Calculations on NiCo3Fe4 [P4/mmm] with PBEsol yield a lattice parameter a of 2.826 Å, a c-axis length of 11.12 Å, a crystal density of 8.574 g cm⁻³ and a mean nearest-neighbour (NN) spacing of 2.431 Å.
In experiments on unstrained Si3N4 (β, P63/m), a = 7.607, c = 2.911 Å (ceramic, sintered with BeO and MgO additions, X-ray diffraction) and the density is 3200 kg/m³. With PBEsol, we obtain for β-Si3N4 [P6_3/m] ((11-20) plane strained biaxially by +1%) a lattice parameter a of 7.670 Å, a c-axis length of 2.940 Å, a crystal density of 3.137 g cm⁻³, a mean nearest-neighbour (NN) spacing of 1.741 Å, a minimum first-shell distance around Si of 1.737 Å and a maximum distance from Si to its first-shell neighbors of 1.754 Å.
With r2SCAN, we obtain for In5Zn [R32] ((0001) plane strained biaxially by +0.5%) a lattice parameter a of 5.660 Å, a c-axis length of 16.14 Å, a crystal density of 7.113 g cm⁻³, a mean nearest-neighbour (NN) spacing of 3.249 Å, a minimum first-shell distance around In of 3.230 Å and a maximum distance from In to its first-shell neighbors of 3.344 Å.
With PBE, we obtain for NiCoGeSi [Pmn2_1] a lattice parameter a of 3.253 Å, a lattice constant b of 5.316 Å, a c-axis length of 5.877 Å, a crystal density of 7.135 g cm⁻³, a mean nearest-neighbour (NN) spacing of 2.308 Å and a minimum first-shell distance around Si of 2.261 Å.
With r2SCAN, we obtain for Al2InN3 [Cmc2_1] a lattice parameter a of 9.760 Å, a lattice constant b of 5.611 Å, a c-axis length of 5.199 Å, a crystal density of 4.919 g cm⁻³, a mean nearest-neighbour (NN) spacing of 1.934 Å and a minimum first-shell distance around N of 1.888 Å.
Calculations on WNbS2Se2 [P3m1] (-3% biaxial strain in the (0001) plane) with PBE+D3(BJ) yield a lattice parameter a of 3.188 Å, a c-axis length of 12.48 Å, a crystal density of 7.541 g cm⁻³, a mean nearest-neighbour (NN) spacing of 2.460 Å, a minimum first-shell distance around S of 2.404 Å and a maximum distance from S to its first-shell neighbors of 2.427 Å.
Calculations on Zn6Te5S [P31m] with r2SCAN yield a lattice parameter a of 7.323 Å, a c-axis length of 6.954 Å, a crystal density of 5.463 g cm⁻³ and a mean nearest-neighbour (NN) spacing of 2.518 Å.
Calculations on ZrHfO4 [Pmmn] ((001) plane strained biaxially by -2%) with PBEsol yield a lattice parameter a of 3.498 Å, a lattice constant b of 3.498 Å, a c-axis length of 10.41 Å, a crystal density of 8.705 g cm⁻³, a mean nearest-neighbour (NN) spacing of 2.047 Å and a minimum first-shell distance around Zr of 2.053 Å.
Calculations on Au6AgRbS4 [Cm] (+1% [010] uniaxial strain) with PBE yield a lattice parameter a of 17.18 Å, a c-axis length of 8.641 Å, a crystal density of 7.413 g cm⁻³, a mean nearest-neighbour (NN) spacing of 2.459 Å, a minimum first-shell distance around Ag of 2.481 Å and a maximum distance from Ag to its first-shell neighbors of 2.859 Å.
With PBEsol, we obtain for Nb4CN3 [P-3m1] a lattice parameter a of 3.062 Å, a c-axis length of 10.64 Å, a crystal density of 8.182 g cm⁻³, a mean nearest-neighbour (NN) spacing of 2.181 Å, a minimum first-shell distance around N of 2.181 Å and a maximum distance from N to its first-shell neighbors of 2.295 Å.
With PBE, we obtain for SnSrS3 [Amm2] (under 3 GPa) a lattice parameter a of 5.205 Å, a lattice constant b of 7.443 Å, a c-axis length of 6.257 Å, a crystal density of 4.145 g cm⁻³, a mean nearest-neighbour (NN) spacing of 2.640 Å and a minimum first-shell distance around Sn of 2.517 Å.
In the lab, CaC2 (I4/mmm) shows a = 3.87, c = 6.37 Å (C11, CaC2 type, form stable below 480 C) and a density of 2.22 g/cm³ (C11 tetragonal). Calculations on CaC2 [I4/mmm] with PBEsol yield a lattice parameter a of 3.825 Å, a c-axis length of 6.346 Å, a crystal density of 2.293 g cm⁻³, a mean nearest-neighbour (NN) spacing of 1.688 Å and a minimum distance from Ca to any other atom of 2.542 Å.
With PBEsol, we obtain for Ta2Zr [I4/mmm] (+1.5% [001] uniaxial strain) a lattice parameter a of 3.331 Å, a c-axis length of 10.41 Å, a crystal density of 13.03 g cm⁻³, a mean nearest-neighbour (NN) spacing of 2.847 Å, a minimum first-shell distance around Ta of 2.763 Å and a maximum distance from Ta to its first-shell neighbors of 3.331 Å.
Calculations on VYSr3O6 [C2/c] with PBE+U yield a lattice parameter a of 9.507 Å, a lattice constant b of 9.899 Å, a c-axis length of 6.907 Å and a β (conventional cell) of 93.40 °.
With PBE, we obtain for Sn5PbBa4O15 [P4/mmm] a lattice parameter a of 4.177 Å, a c-axis length of 20.87 Å, a crystal density of 7.251 g cm⁻³, a mean nearest-neighbour (NN) spacing of 2.257 Å, a minimum first-shell distance around Sn of 2.049 Å and a maximum distance from Sn to its first-shell neighbors of 2.098 Å.
With PBE, we obtain for Ga4ZnMgO8 [F-43m] a lattice parameter a of 8.460 Å, a crystal density of 5.446 g cm⁻³, a mean nearest-neighbour (NN) spacing of 2.004 Å, a minimum first-shell distance around Mg of 1.993 Å and a maximum distance from Mg to its first-shell neighbors of 1.993 Å.